Simulation summary

In₂Si₂O₇ (P2₁/c, No. 14)
functional: r²SCANh
magnetic moment: 0.00 μB per atom

Y2O2(O2) (C2/m)
functional: r²SCAN+rVV10
magnetic moment: 0.00 μB per atom